Calculated properties

Cu₃CsO₂ (P-3m1)
functional: HSE06
computed energy band gap: 2.79 eV

LaAl2Ge2 (P-3m1)
functional: phonons alone in r2SCAN, at 300 K
r2SCAN electron mean free path at room temperature: 7.6 nm